First-principles data

r2SCAN+U run on orthorhombic FrMnAlF6 in Imma finished: calculated lowest direct bandgap = 4.38 eV, calculated band gap in the presence of spin-orbit coupling = 4.33 eV
HSE run on triclinic AlVO3 in P-1 finished: calculated lowest direct bandgap = 2.99 eV
r²SCAN run on monoclinic YRhO3 in C2/c finished: calculated lowest direct bandgap = 1.23 eV
HSE run on alluaudite-type KCu4(AsO4)3 finished: calculated lowest direct bandgap = 3.80 eV
HSE run on tetragonal FrCuBr2 in P42/m finished: calculated lowest direct bandgap = 3.31 eV, calculated band gap in the presence of spin-orbit coupling = 3.28 eV, calculated smallest direct gap including spin–orbit coupling (SOC) = 3.28 eV
r²SCAN run on orthorhombic RaFeN3 in Cmcm finished: calculated lowest direct bandgap = 0.59 eV, calculated band gap in the presence of spin-orbit coupling = 0.51 eV
HSE run on orthorhombic BaAg2SiSe4 in I222 finished: calculated lowest direct bandgap = 1.44 eV, calculated band gap in the presence of spin-orbit coupling = 1.22 eV [measured: BaAg2SiSe4 (tetragonal, I-42m): band gap = 1.83 eV]
HSE run on CaZr4N6 in Cmcm finished: calculated lowest direct bandgap = 1.56 eV, calculated band gap in the presence of spin-orbit coupling = 1.52 eV
HSE run on C16H12F5NO2 in P21 finished: calculated lowest direct bandgap = 3.84 eV, calculated band gap in the presence of spin-orbit coupling = 3.84 eV
HSE run on tetragonal CsRbCa2Bi2 in P4mm finished: calculated lowest direct bandgap = 1.68 eV, calculated band gap in the presence of spin-orbit coupling = 1.14 eV, calculated smallest direct gap including spin–orbit coupling (SOC) = 1.23 eV
HSE run on FrAgGeF6 in P312 finished: calculated lowest direct bandgap = 4.97 eV, calculated band gap in the presence of spin-orbit coupling = 4.84 eV, calculated smallest direct gap including spin–orbit coupling (SOC) = 4.84 eV
r²SCAN run on triclinic Na2NbS3 in P-1 finished: calculated lowest direct bandgap = 0.76 eV